DFT results

tetragonal O6 Sn1 Sr2 Ti1 (I4/m, tetragonal), +2.4% equibiaxial strain in (001) / optB88-vdW (remark: doubtful) / hole conductivity effective mass (directional harmonic mean) 1.711 m0